First-principles data

tetragonal P42/nmc Hf0.75Zr0.25O2 with Ca substituting 3.12% of the cation sites and charge-compensating vacancies on 1.56% of the O sites, stress-free, Hf23Zr8CaO63 SQS supercell, one configuration by HSE06 on r2SCAN+rVV10 geometries (remark: not checked against measurements) -> calculated energy band gap (counting any defect levels) 5.84 eV
ZrO2 in space group Pca2₁ (No. 29), film constrained in plane to the (101) net of the polar phase, biaxially strained by -1%, in its own energetically favored orientation by PBEsol (remark: not checked against measurements) -> calculated energy band gap 3.86 eV
anatase TiO2:Ga,V (1 Ga and 1 V at Ti sites, 16-formula-unit cell), lowest in energy of the arrangements tried, cell shape and volume relaxed, space group P1 by r2SCAN+rVV10 (remark: not checked against measurements) -> calculated energy band gap 2.29 eV
AlN:Zn,Ti (16.7 and 16.7 cat%, respectively), layered hexagonal structure with the layers fixed flat, wz (0001) in-plane lattice, ε∥ = +3%, 1 SQS, Al32Zn8Ti8N48 by HSE06 on r2SCAN+rVV10 geometries (remark: this method missed its lab check) -> calculated energy band gap (counting any defect levels) 1.25 eV
Sr-doped m-HfO2 (P21/c, 6.25% cation substitution, 3.12% of O sites vacant for charge compensation, dopants filling successive cation planes normal to the polar-phase c axis), relaxed lattice, Hf30Sr2O62 simulation cell by HSE06 on r2SCAN+rVV10 geometries (remark: not checked against measurements) -> calculated energy band gap (counting any defect levels) 5.54 eV
P21/c HfO2 with 3.12% of the cations replaced by Y and 3.12% by V, stress-free, Hf30YVO64 SQS supercell, one configuration by PBEsol (remark: not checked against measurements) -> calculated energy band gap (counting any defect levels) 1.54 eV
polar orthorhombic (Pca21) ZrO2 with Pr on 6.25% of the cation sites and compensating vacancies on 1.56% of the O sites, stress-free, one quasi-random Zr30Pr2O63 cell by HSE06 on r2SCAN+rVV10 geometries (remark: not checked against measurements; 4f levels left out) -> calculated energy band gap (counting any defect levels) 4.84 eV
Co-doped zinc-blende ZnO (16.7% of cations replaced), stress-free, Zn40Co8O48 SQS supercell, one configuration by HSE06 on r2SCAN+rVV10 geometries (remark: this method missed its lab check; an electronic state is unsure; a structure has almost no gap, so the k-mesh may be too coarse) -> calculated energy band gap (counting any defect levels) 1.91 eV
polar orthorhombic (Pca21) Hf0.5Zr0.5O2 with Ga on 12.5% of the cation sites and compensating vacancies on 3.12% of the O sites, clamped to the polar phase's (111) plane at -2% biaxial strain, in its own lowest orientation, one quasi-random Hf14Zr14Ga4O62 cell by HSE06 on r2SCAN+rVV10 geometries (remark: not checked against measurements; the best-oriented polar phase is strongly distorted) -> calculated energy band gap (counting any defect levels) 5.49 eV
wz-AlN:Ca,Sn with 12.5% Ca and 12.5% Sn as percentages of all cation sites, σ = 0, Al36Ca6Sn6N48 SQS (one configuration), homogeneous P reversal, wurtzite → h-BN-like → inverted wurtzite by HSE06 on r2SCAN+rVV10 geometries -> calculated energy band gap (at the transition state) 2.46 eV
In-substituted wurtzite ZnO (cation-site fraction 8.33%) with compensating cation vacancies (cation-site fraction 4.17%), cell relaxed to zero stress, single Zn42In4O48 SQS, lowest-energy polarization inversion path found with no imposed uniformity, 48 f.u. by HSE06 on r2SCAN+rVV10 geometries -> calculated energy band gap (at the transition state) 2.36 eV
polar orthorhombic (Pca21) ZrO2 with La on 6.25% of the cation sites and Nb on 6.25% of the cation sites, (001) film with εxx = εyy = -2% in the film plane, one Zr28La2Nb2O64 SQS supercell, homogeneous reversal, former spacer layers carrying the polarization afterwards and former polar layers acting as spacers by HSE06 on r2SCAN+rVV10 geometries -> calculated energy band gap (at the transition state) 4.65 eV